CaPt2Si (P6222); r2SCAN; N(E_F) 0.38 per eV per atom
AgCl6Cs2Rb3 (C2/m); r2SCAN + spin-orbit coupling; valence-band spin-splitting energy 0.00 meV; spin-splitting parameter α of the valence band 0.00 eV Å; conduction band spin-splitting energy 0.00 meV; spin-splitting coefficient α_CB 0.00 eV Å
CoCu2Te3 (C2/m); r2SCAN; bulk resistivity times mean free path along the axis where the product is largest 72.2 ×10⁻¹⁶ Ω m²
KRbTe (Pnma); r2SCAN+rVV10; mean atomic volume 42.1 A^3/atom
BInLa2Pt6 (R-3m); r2SCAN; minimum platinum–boron bond distance d_min 2.11 Å; minimum platinum–indium bond distance d_min 2.69 Å; minimum lanthanum–platinum bond distance d_min 3.04 Å
Ca2Rh3ZnGa4 (P-4m2); r2SCAN; bulk modulus B 99 GPa
Sc2ZnIn5 (Amm2); r2SCAN; formation energy -0.32 eV/atom
cubic perovskite CaH3Ni; r2SCAN; average volume of calcium atoms by Bader partitioning 12.1 Å³; average volume of nickel atoms by Bader partitioning 12.7 Å³; average volume of hydrogen atoms by Bader partitioning 6.0 Å³
Br5In3Sn (P212121); r2SCAN+rVV10; mean atoms-in-molecules (AIM) charge on In 0.73 e; mean atoms-in-molecules (AIM) charge on Sn 1.17 e; mean atoms-in-molecules (AIM) charge on Br -0.67 e
Ba4P (Fdd2); r2SCAN+rVV10; bulk resistivity times mean free path along the axis where the product is largest 333 ×10⁻¹⁶ Ω m²; spin polarisation of the current 21 %
Co2TeO6 (P42/mnm); r2SCAN+U; bulk modulus B 244 GPa
FePdV6 (Pm-3); r2SCAN; plasma frequency ω_p 2.66 eV; RMS Fermi velocity 2.35 ×10⁵ m/s; electrical resistivity times electron MFP 17.4 ×10⁻¹⁶ Ω m²
Al3CaZn (I4mm); r2SCAN; shear modulus 53.4 GPa; tensile modulus 126 GPa; Poisson's coefficient ν 0.18; mass density 3.14 g/cm3; bulk modulus −V(∂P/∂V) 66.4 GPa; universal anisotropy index A^U 0.11
Fe2CrI8 (Cm); r2SCAN+U+rVV10; E_above_hull 96 meV atom⁻¹; mass density 4.80 g/cm3; formation enthalpy with spin-orbit coupling -0.334 eV/atom
CMg2Rh6 (Fm-3m); r2SCAN; mean atomic volume 13.5 A^3/atom
BrClCr2S2 (Pmm2); r2SCAN+rVV10; calculated direct band gap 0.94 eV
CClU (C2/m); r2SCAN+rVV10; calculated energy band gap 0.00 eV
C10H10F2O4S2 (P-1); r2SCAN + spin-orbit coupling; r2SCAN-calculated gap including spin-orbit effects 4.19 eV
CaMgSi (calcium magnesium silicide) (P-62m); r2SCAN; EFG V_zz (Ca) 2.39 ×10²¹ V/m²; η_Q(Ca) 0.30; abs(C_Q) for Ca 2.36 MHz; highest Ca NQR frequency 0.501 MHz; EFG V_zz (Mg) 0.78 ×10²¹ V/m²; η_Q(Mg) 0.77
Ca3SbP (Cmcm); r2SCAN + spin-orbit coupling; valence-band spin-splitting energy 0.00 meV; spin-splitting parameter α of the valence band 0.00 eV Å; conduction band spin-splitting energy 0.00 meV; spin-splitting coefficient α_CB 0.00 eV Å
CeCuLa2S5 (Cmc21); r2SCAN; N(E_F) 0.30 per eV per atom
MoRuTi2 (P4/mmm); r2SCAN; plasma frequency ω_p 6.84 eV; RMS Fermi velocity 5.60 ×10⁵ m/s; electrical resistivity times electron MFP 6.27 ×10⁻¹⁶ Ω m²; minimum plasma energy ħω_p 6.54 eV; largest principal value of ω_p 7.40 eV; product of bulk resistivity and mean free path (ρ_0λ) along the optimal axis 5.55 ×10⁻¹⁶ Ω m²
BeCoGaTi (F-43m); r2SCAN; CBM effective mass 2.20 m_e
In3Yb (Pm-3m); r2SCAN (remark: metallic, and in good metals electrons carry most of the heat); B/G 1.56; longitudinal sound velocity 3.30 km s⁻¹; shear-wave speed c_s 1.94 km s⁻¹; average sound speed v_avg 2.15 km s⁻¹; T_D 221 K; glass limit of κ_lat 0.48 W/mK